Within HSE06, ZrTe4 in P4/mcc is found to have a density of 6.28 g/cm^3 and an energy relative to competing phases of 25 meV/atom.
Within r2SCAN, AgCd2InS4 in Pmn21 is found to have a density of 4.77 g/cm^3, an energy relative to competing phases of 1 meV/atom and a cohesive energy E_c of 3.10 eV per atom.
Experimentally, GeAs2Te4 (R-3m) has a density of 6.26 g/cm³ (trigonal, X-ray density). rhombohedral GeAs2Te4 in R-3m, no. 166 was studied in r2SCAN, where its density equals 6.02 g/cm^3 and its cohesive energy E_c equals 2.65 eV per atom.
trigonal bismuth magnesium telluride (Bi4MgTe7) in P-3m1, no. 164 was studied in r2SCAN+rVV10, where its density equals 7.22 g/cm^3, its energy relative to competing phases equals 4 meV/atom and its cohesive energy E_c equals 2.85 eV per atom.
In the lab, Bi4TeS2 (R-3m) shows a density of 8.18 g/cm³ (joséite, measured on natural mineral). Within r2SCAN+rVV10, joséite-A (Bi4TeS2) is found to have a density of 8.04 g/cm^3, an energy relative to competing phases of 64 meV/atom, a cohesive energy E_c of 2.91 eV per atom and an electronic DOS g(E_F) of 0.06 per eV per atom.
rhombohedral SnGe7Te8 in R3m, no. 160 was studied in r2SCAN+rVV10, where its density equals 6.13 g/cm^3, its energy relative to competing phases equals 30 meV/atom and its cohesive energy E_c equals 3.31 eV per atom.
Be2SnGeP4 in I-4 was studied in r2SCAN, where its density equals 3.70 g/cm^3, its energy relative to competing phases equals 14 meV/atom and its cohesive energy E_c equals 3.84 eV per atom.
Within r2SCAN, monoclinic potassium cadmium oxide (K4CdO3) in Cc, no. 9 is found to have a density of 2.99 g/cm^3, an energy relative to competing phases of 39 meV/atom and a cohesive energy E_c of 2.86 eV per atom.